DFT results

Crystal; Space group; Method; B_0 [GPa]
Co2Pd2Ni5; C2/m; DFT (PBEsol); 221
Sc2Hf5ZrN8; I4/mmm; PET-OMat-S (machine-learned potential); 240